Simulation summary

[r²SCAN+rVV10] freestanding (100)-oriented HfO₂ thin film 6 cation layers thick, cut from the ferroelectric orthorhombic Pca2_1 phase, polar axis along c, 1 HF adsorbed on each surface per 25 Å² cell (remark: not checked against measurements; the bare film is only metastable): energy change from the bare film (per HF taken up, negative if favorable) = -2.650 eV
[one-shot HSE06 on r²SCAN+rVV10 orbitals and geometries] a free-standing (011) film of 8 cation layers cut from polar orthorhombic (Pca21) ZrO2, polar axis c, with 2 × (O replaced by 2 F) on each face per 38 Å² cell (remark: not checked against measurements; includes the effect of the field from its faces' net charge; the bare film is only metastable; it may have no barrier to the lower form; only metastable): energy change from the bare film (per O replaced by 2 F, taking up HF and giving off H2O, negative if favorable) = -2.289 eV